Calculations on B on Al's site next to B on Al's site in wurtzite AlN (P63mc) (charge -1, spin 1/2, about C1 symmetry, nucleus: Al with 4 N at 1.88 to 1.93 Å, 2.47 Å from the atom with the most spin) with HSE06 (remark: this charge is never the stable one) yield a ²⁷Al nuclear quadrupole coupling constant (NQCC) of -2.10 MHz, a η_Q of 0.37, a ∫(ρ↑ − ρ↓) dV over the atom's Voronoi cell of 0.069 electrons, a l = 0 projected spin population in the atom's PAW sphere of -0.001 electrons, an integrated p spin density inside the atomic PAW sphere of 0.010 electrons and an integrated d spin density inside the atomic PAW sphere of 0.014 electrons.